Simulation summary

C-doped InAlP2 (P-4m2, 1.4×10²¹ cm⁻³, 12.5% of Al sites substituted), ordered alloy, periodic neutral dopants, undoped r2SCAN lattice parameters, site sym. m, w/o SOC
functional: HSE06 on r2SCAN geometries
remark: not checked against measurements; another form is close in energy, and other methods may prefer it; the valence band edge is ill-defined
calculated mean energy of the lowest majority-spin impurity band in the gap (above the valence band edge): 0.46 eV
calculated bottom of the lowest majority-spin impurity band in the gap (above the valence band edge): 0.30 eV
calculated top of the lowest majority-spin impurity band in the gap (above the valence band edge): 0.56 eV
filling of the lowest majority-spin impurity band in the gap: 100 %
share on C of the lowest majority-spin impurity band in the gap: 27 %
share on C's neighbors of the lowest majority-spin impurity band in the gap: 29 %

MgZnO2 (Pmc21) with W on 6.25% of the Mg sites (1.3×10²¹ cm⁻³), ordered alloy, periodic array of neutral dopants, at the undoped r2SCAN lattice, site symmetry m, no spin-orbit coupling
functional: r²SCAN
remark: not checked against measurements; another form is close in energy, and other methods may prefer it
calculated mean energy of the lowest majority-spin impurity band in the gap (above the valence band edge): 2.33 eV
calculated bottom of the lowest majority-spin impurity band in the gap (above the valence band edge): 1.96 eV
calculated top of the lowest majority-spin impurity band in the gap (above the valence band edge): 2.41 eV
filling of the lowest majority-spin impurity band in the gap: 100 %
share on W of the lowest majority-spin impurity band in the gap: 54 %
share on W's neighbors of the lowest majority-spin impurity band in the gap: 17 %

4H-SiC (space group P6₃mc) in which Zn replaces 2.78% of the C atoms (1.3×10²¹ cm⁻³), charge-neutral periodic doping, hexagonal site bonded to 4 silicon atoms, cell fixed to the undoped r2SCAN lattice, dopant site symmetry 3m, no spin-orbit interaction
functional: LAK on r2SCAN geometries
remark: not checked against measurements; another form is close in energy, and other methods may prefer it
calculated mean energy of the lowest majority-spin impurity band in the gap (above the valence band edge): 0.97 eV
calculated bottom of the lowest majority-spin impurity band in the gap (above the valence band edge): 0.64 eV
calculated top of the lowest majority-spin impurity band in the gap (above the valence band edge): 1.26 eV
filling of the lowest majority-spin impurity band in the gap: 100 %
share on Zn of the lowest majority-spin impurity band in the gap: 30 %
share on Zn's neighbors of the lowest majority-spin impurity band in the gap: 30 %

β-Ga2O3 (C2/m) with V on 8.33% of the Ga sites (3.2×10²¹ cm⁻³), periodic array of neutral dopants, site beside 6 O, at the undoped r2SCAN lattice, no spin-orbit coupling
functional: HSE06 on r2SCAN geometries
remark: not checked against measurements
calculated mean energy of the lowest majority-spin impurity band in the gap (above the valence band edge): 1.41 eV
calculated bottom of the lowest majority-spin impurity band in the gap (above the valence band edge): 1.33 eV
calculated top of the lowest majority-spin impurity band in the gap (above the valence band edge): 1.47 eV
filling of the lowest majority-spin impurity band in the gap: 100 %
share on V of the lowest majority-spin impurity band in the gap: 83 %
share on V's neighbors of the lowest majority-spin impurity band in the gap: 10 %